First-principles data

According to rev-vdW-DF2, monoclinic Hf2Se3Te (Cm, monoclinic) (4 GPa) has a mean atomic volume of 24.2 Å^3/atom.
At the LDA level, Pb2CdSSe2 (P-3m1) shows a harmonic mean of the directional hole effective masses of 0.226 m_0.
According to rVV10, monoclinic ThHf2O3I6 (Cm, monoclinic) has a calculated Eg of 1.17 eV.
At the HSE level, orthorhombic Ga3NP2 (C222, orthorhombic) shows a ΔHf of -0.34 eV atom⁻¹.
At the WC level, orthorhombic PtV2Si2 (Immm, orthorhombic) shows a density of states within about 0.2 eV of the Fermi energy of 0.702 states/eV per atom.
According to HSE, Mg4Hg2Te5S (P1) has a mean interatomic distance between sulfur and its 4 nearest neighbouring atoms of 2.560 Å.
At the GGA-PBEsol level, tetragonal MgGe2S2Se (I4/mmm, tetragonal) (remark: without LO-TO splitting) shows a highest optical phonon frequency at Γ of 227 cm^-1.
At the HSEsol level, monoclinic Bi2Mg2O7 (C2/m, monoclinic) shows a mean atomic volume of 14.4 Å^3/atom.
According to HSE, monoclinic Bi2Sc6PS3 (C2/m, monoclinic) has a density of states within about 0.4 eV of the Fermi energy of 0.337 states/eV per atom.
According to DD-PBE0, ZnSiN2 (P3m1) (-0.75% uniaxial strain along [11-20]) has a calculated smallest direct gap of 2.119 eV.
According to optB86b-vdW, Ca2Zn4Al3Ga (C222) has a density of states within about 0.4 eV of the Fermi energy of 0.349 states/eV per atom.
At the PBEsol+SOC level, orthorhombic Ga6Ir2CeLa (Amm2, orthorhombic) (+2% biaxial strain parallel to (001)) shows a calculated Eg of 0.00 eV.
According to HSE, tetragonal Al2PAs (P-4m2, tetragonal) (-3% biaxial strain parallel to (110)) has a calculated smallest direct gap of 1.884 eV.
Experimentally, B (phase not stated) has a bulk modulus of 178 GPa (isothermal). At the GGA-PBEsol level, α-B (R-3m) shows an incompressibility of 218 GPa.
According to GGA-PBEsol, monoclinic KSeO2H (P21/m, monoclinic) has a mean radius of the first coordination shell around the hydrogen site of 1.556 Å.
At the HSE level, tetragonal NiZr4Si (I422, tetragonal) shows a density of states within about 0.2 eV of the Fermi energy of 0.823 states/eV per atom.
According to vdW-DF2, tetragonal Al2CuPt (I4/mmm, tetragonal) has a lowest ω_opt(Γ) (< 0 if imaginary) of 63.81 cm^-1.
At the PBEsol+D3 level, K6Au4BrCl (I4/mmm) shows a mean atomic volume of 26.5 Å^3/atom.
Measurements on unstrained Au (Fm-3m) find a resistivity of 2.3 μΩ cm (bonding wire). At the GGA-PBEsol level, Au (Fm-3m) (-0.75% uniaxial strain along [111]) shows a room-temperature resistivity of 2.4 μΩ-cm.
According to rev-vdW-DF2, trigonal GeSnS3Te (P3m1, trigonal) ((0001) in-plane biaxial strain of -1.5%, no out-of-plane cell relaxation) has a density of states within about 0.2 eV of the Fermi energy of 0.487 states/eV per atom, a strain energy per atom of 3.704 meV atom⁻¹ and a ⟨σ∥⟩ (tension positive) of -1.625 GPa.
At the SOGGA level, cubic PdRuSi (F-43m, cubic) shows a mean atomic volume of 14.5 Å^3/atom.
According to r²SCAN, NiCrF6 (R-3) (remark: not the ground state) has a calculated Eg of 0.00 eV.
At the GGA-PBEsol level, Lu2Rh3Ge (R-3m) shows an incompressibility of 164 GPa.
According to GGA-PBEsol, trigonal RuInAgH6 (P312, trigonal) (remark: doubtful: the cell is unstable against strain in DFT) has a C11 of 153.1 GPa, a C12 of 90.36 GPa, a C13 of 29.45 GPa, a C33 of 88.30 GPa and a C44 of -5.86 GPa.